Simulation summary

Task: estimate the r²SCAN result for Ba9Al4 (space group I4/m).
Answer: on-site magnetic moment m_Al 0.13 μ_B

Task: estimate the r²SCAN result for Au2Zn8Ga (space group C2/m).
Answer: total DOS at the Fermi energy calculated with SOC 0.26 per eV per atom